According to rev-vdW-DF2, a sheet of SnGeS4 in I41/a (3 layers) has an E_vac − E_CBM of 4.85 eV.

Measurements on HfO2 (phase not stated) find an electron affinity of 2.5 eV. At the TPSS level, a (001) slab of m-HfO2 (5.2 Å film) shows an E_vac − E_CBM of 2.53 eV.